tetragonal Mo2Nb2Ti (I4/mmm)
functional: DFT (PBEsol)
c33: 278.7 GPa
c44: 54.83 GPa
direction-averaged ω_p: 6.231 eV
basal-plane Drude plasma energy ħω_p: 6.780 eV
intraband plasma frequency ω_p (E ∥ c): 4.953 eV
directionally averaged resistivity–mean free path product: 6.076 10⁻¹⁶ Ω m²

tetragonal Ni2Si2Y (I4/mmm)
functional: DFT (PBEsol)
c33: 240.8 GPa
c44: 89.39 GPa
Poisson's ratio (Voigt–Reuss–Hill average): 0.281
polycrystalline longitudinal sound velocity: 6.466 km/s
polycrystalline shear wave velocity: 3.570 km/s
elastic Debye temperature θ_D: 485.1 K

Ir2Si3 (P-3m1)
functional: HSE06 hybrid DFT
c33: 319.4 GPa
c44: 76.03 GPa
Poisson's ratio (Voigt–Reuss–Hill average): 0.378
polycrystalline longitudinal sound velocity: 5.368 km/s
polycrystalline shear wave velocity: 2.378 km/s
elastic Debye temperature θ_D: 328.8 K

trigonal S2SeTeZr2 (P3m1)
functional: rVV10
c33: 43.78 GPa
c44: 10.15 GPa
Poisson's ratio (Voigt–Reuss–Hill average): 0.250

hexagonal ordered Ta0.6Nb0.4N (P-6m2)
functional: DFT (PBEsol)
c33: 838.2 GPa
c44: 246.9 GPa
Poisson's ratio (Voigt–Reuss–Hill average): 0.217
polycrystalline longitudinal sound velocity: 7.391 km/s
polycrystalline shear wave velocity: 4.441 km/s
elastic Debye temperature θ_D: 664.9 K

trigonal Al2N2NbTi3 (P3m1)
functional: DFT (PBEsol)
c33: 313.5 GPa
c44: 137.3 GPa
Poisson's ratio (Voigt–Reuss–Hill average): 0.217
polycrystalline longitudinal sound velocity: 8.144 km/s
polycrystalline shear wave velocity: 4.898 km/s
elastic Debye temperature θ_D: 683.6 K

tetragonal AuLa3Ni2 (P4/mmm)
functional: BEEF-vdW
c33: 90.55 GPa
c44: 13.02 GPa
Poisson's ratio (Voigt–Reuss–Hill average): 0.379
polycrystalline longitudinal sound velocity: 3.173 km/s
polycrystalline shear wave velocity: 1.402 km/s
elastic Debye temperature θ_D: 162.3 K

trigonal SSeTe2Zr2 (P3m1)
functional: vdW-DF3-opt2
c33: 40.01 GPa
c44: 12.88 GPa
Poisson's ratio (Voigt–Reuss–Hill average): 0.218

tetragonal As2KMg2Na (P4mm)
functional: HSE06 hybrid DFT
c33: 38.96 GPa
c44: 9.59 GPa
Poisson's ratio (Voigt–Reuss–Hill average): 0.274
polycrystalline longitudinal sound velocity: 4.265 km/s
polycrystalline shear wave velocity: 2.379 km/s
elastic Debye temperature θ_D: 269.2 K

tetragonal Au5Ni (P4/mmm)
functional: HSE06 hybrid DFT
c33: 173.1 GPa
c44: 46.95 GPa
Poisson's ratio (Voigt–Reuss–Hill average): 0.399
polycrystalline longitudinal sound velocity: 3.343 km/s
polycrystalline shear wave velocity: 1.372 km/s
elastic Debye temperature θ_D: 182.2 K

rhombohedral GeSc2Zn3 (R-3m)
functional: DFT (PBEsol)
c33: 138.9 GPa
c44: 63.38 GPa
direction-averaged ω_p: 4.182 eV
basal-plane Drude plasma energy ħω_p: 4.031 eV
intraband plasma frequency ω_p (E ∥ c): 4.468 eV
directionally averaged resistivity–mean free path product: 13.08 10⁻¹⁶ Ω m²

tetragonal AlCs2H5 (P4/mmm)
functional: DFT (PBEsol)
c33: 53.29 GPa
c44: 20.81 GPa
Poisson's ratio (Voigt–Reuss–Hill average): 0.188
polycrystalline longitudinal sound velocity: 3.527 km/s
polycrystalline shear wave velocity: 2.187 km/s
elastic Debye temperature θ_D: 269.5 K